DFT results

## OsSeS (P2$_{1}$3, cubic)
r2SCAN+rVV10 results
crystal density: 10.29 g/cc
energy relative to competing phases: 19 meV atom⁻¹
crystal binding energy relative to isolated atoms: 5.18 eV atom⁻¹

## La$_{5}$Si$_{3}$ (I4/mcm, tetragonal)
r2SCAN results
crystal density: 5.73 g/cc
crystal binding energy relative to isolated atoms: 4.88 eV atom⁻¹
experimental value: density = 5.828 g/cm³ (X-ray)